Calculated properties

| compound | symmetry | system | functional | result |
|---|---|---|---|---|
| MoSnS₃Se | P3m1, trigonal | - | TPSS | computed VBM–CBM gap 0.00 eV |
| In₂ClBr | - | sheet, +1% in-plane biaxial strain | r2SCAN | hole conductivity effective mass (directional harmonic mean) 0.651 m₀; ΔE vs. the undeformed cell 0.380 meV per atom; average in-plane stress σ2D (+ tensile, − compressive) 0.182 N/m |